Relaxed structures from a DFT study of the aqueous cleavage of the Si-C bond of SiF3-CH2OH (a cluster model of a low-k film, as made or after a plasma) by HF2⁻; 3 further explicit waters

They can include metastable forms and fragments. Learned potentials proposed many of the starting structures.

The reactants' complex (1 C, 5 F, 10 H, 4 O and 1 Si atoms, charge -1, singlet), relaxed in B3LYP-D4 in a continuum of water:
21
pbc="F F F"
O 0.457 1.503 -0.622
C 0.459 1.761 0.779
Si 0.614 0.259 1.865
F -0.135 0.478 3.26
F 2.121 -0.075 2.279
F 0.037 -1.084 1.232
F -1.159 -2.25 -1.966
F 1.11 -2.475 -1.827
O -1.912 0.263 -1.314
O 2.335 -0.357 -0.873
O -2.814 0.328 1.286
H 1.199 0.878 -0.839
H -0.492 2.253 1.037
H 1.264 2.466 1.06
H -0.047 -2.364 -1.897
H -1.055 0.719 -1.149
H -1.66 -0.656 -1.559
H 1.904 -1.166 -1.256
H 3.081 -0.157 -1.457
H -2.518 0.258 0.345
H -2.788 -0.582 1.618

The products' complex (1 C, 5 F, 10 H, 4 O and 1 Si atoms, charge -1, singlet), relaxed in B3LYP-D4 in a continuum of water:
21
pbc="F F F"
O 1.586 -1.308 -0.433
C 1.961 -2.586 0.098
Si -2.175 -0.501 -0.472
F -1.915 -2.128 -0.827
F -2.195 -0.156 -2.073
F -3.603 -0.882 0.23
F -2.512 1.154 -0.155
F 2.814 0.626 0.3
O 0.447 1.786 1.316
O -0.893 3.327 -0.575
O -0.77 -0.451 0.4
H 0.655 -1.083 -0.151
H 1.288 -3.364 -0.293
H 2.988 -2.798 -0.228
H 2.325 -0.223 -0.015
H 1.331 1.532 0.986
H 0.11 2.457 0.679
H -1.321 4.134 -0.25
H -1.58 2.631 -0.509
H -0.46 0.416 0.774
H 1.92 -2.583 1.199

An intermediate (1 C, 5 F, 10 H, 4 O and 1 Si atoms, charge -1, singlet), relaxed in B3LYP-D4 in a continuum of water:
21
pbc="F F F"
O -1.945 0.133 -0.325
C -1.858 -0.41 1.005
Si -0.495 0.249 2.13
F -0.754 1.447 3.219
F -0.893 -0.909 3.306
F 1.046 -0.328 2.081
F -0.034 1.464 0.978
F 0.577 0.784 -3.277
O 2.001 1.451 -0.933
O -0.224 -1.079 -2.004
O 2.033 -1.302 -0.482
H -1.559 1.024 -0.313
H -1.724 -1.499 0.903
H -2.823 -0.27 1.527
H 0.21 -0.042 -2.751
H 1.288 1.544 -0.271
H 1.536 1.387 -1.79
H -0.9 -0.684 -1.389
H 0.554 -1.293 -1.423
H 2.188 -0.342 -0.648
H 1.778 -1.325 0.455

An intermediate (1 C, 5 F, 10 H, 4 O and 1 Si atoms, charge -1, singlet), relaxed in B3LYP-D4 in a continuum of water:
21
pbc="F F F"
O -1.612 -0.664 0.84
C -0.508 -1.593 0.559
Si 1.26 -0.985 1.089
F 1.937 -2.448 0.501
F 1.082 -1.632 2.678
F 2.818 -0.436 1.532
F 1.537 -0.213 -0.475
F 0.606 0.557 1.681
O -1.761 1.021 -1.029
O -0.016 -0.017 -2.6
O -0.255 2.654 0.281
H -1.305 -0.077 1.551
H -0.749 -2.542 1.067
H -0.558 -1.79 -0.522
H -1.215 1.769 -0.592
H 0.641 -0.134 -1.869
H 0.451 3.054 -0.25
H -1.139 0.638 -1.749
H -1.78 0.29 -0.277
H 0.387 0.611 -3.219
H 0.18 1.937 0.804

An intermediate (1 C, 5 F, 10 H, 4 O and 1 Si atoms, charge -1, singlet), relaxed in B3LYP-D4 in a continuum of water:
21
pbc="F F F"
O 0.259 -1.539 1.292
C -0.259 -0.217 1.657
Si -1.552 0.497 0.41
F -2.91 -0.017 1.284
F -1.522 -1.01 -0.509
F -2.534 1.142 -0.807
F -1.485 2.006 1.187
F 2.606 -1.558 0.88
O -0.095 1.116 -0.772
O -0.418 -0.453 -2.966
O 2.507 0.955 -0.197
H -0.233 -1.819 0.496
H 0.611 0.448 1.763
H -0.716 -0.314 2.654
H -1.03 -0.136 -3.648
H 1.576 -1.575 1.056
H -0.135 0.692 -1.668
H -0.979 -0.931 -2.324
H 2.667 0.075 0.207
H 2.783 1.594 0.478
H 0.858 1.045 -0.475
